- ordered Ge0.5Si0.5O2 in I41md, (110)-oriented surface, 4.3 Å slab: PBE electron affinity 5.46 eV
- Pb2MgSeTe2 in I4mm, (110)-oriented surface, 12.6 Å slab: PBE electron affinity 3.91 eV
- PbSnTe2 in R-3m, (11-20) surface, 9.0 Å film: r2SCAN electron affinity 3.85 eV
- Al3AsSb2 in Imm2, (010)-oriented surface, 12.7 Å slab: PBEsol electron affinity 4.29 eV
- Hf2SSe3 in Pm, sheet, 2 layers: r2SCAN+D3(BJ) (remark: doubtful) electron affinity 5.02 eV
- Li2FeCoO4 in C2/m, (010)-oriented surface, 5.6 Å slab: PBEsol electron affinity 4.55 eV
- CdHgSTe in R3m, (11-20) surface, 8.7 Å film: r2SCAN electron affinity 4.33 eV
- ordered Ga0.5Al0.5N in P3m1, (11-20)-oriented surface, 4.7 Å slab: PBEsol electron affinity 3.90 eV